Rb2Zn3Sn2S8 in C222, No. 21
functional: the study of doping limits (r²SCAN, against HSE06's band edges)
n-type doping limit below the conduction-band bottom: 0.92 eV
p-type doping limit above the valence-band top: 0.94 eV
lower doping limit: 0.92 eV

LiGdSiO4 in Pnma, No. 62
functional: r²SCAN
calculated band gap: 4.37 eV

Rh5AsP2 in I4/mmm, No. 139
functional: r²SCAN
net magnetic moment: 0.00 μB per atom

Ti4Co9Al3 in I4/mmm, No. 139, interstitial H atom (H_{i})
functional: r²SCAN
binding energy of one added H atom: -0.08 eV
volume that one added H atom takes up: 0.2 Å³
change of the cell's net moment with one H atom added: -2.63 μB
net moment lost on adding one H atom: 2.63 μB